DFT results

Q: What does revPBE give for rock-salt RbF in Fm-3m?
A: The bulk modulus K is 19 GPa.
As measured, it has a bulk modulus of 26.2 GPa (NaCl structure, 298 K, adiabatic).

Q: What does r²SCAN+rVV10 give for rutile-type nickel fluoride?
A: The formation energy from the elements is -2.28 eV atom⁻¹.
Experimentally, NiF2 (P42/mnm) has a formation enthalpy of -157.2 kcal/mol (298 K).